DFT results

rev-vdW-DF2//r²SCAN+rVV10 predicts that the reaction O-[C4H12NSi]* + MoOCl4 → O-MoCl4(O[C4H12NSi])* at a full inhibitor layer of bis(dimethylamino)dimethylsilane (bound by SiMe2(NMe2)2 + H* → SiC4H12N* + C2H7N; 2.1 per nm²), less one molecule per cell, on amorphous SiO2 with 4.1 OH per nm² (1.45 nm² cell) (remark: not checked against measurements; one patch of a glass that a learned potential made; the adsorbed precursor is ionized, so this holds only at about one per cell; the reference layer relaxed to a lower form; the slab has a lower form) has an activation energy from the adsorbed state of 2.23 eV.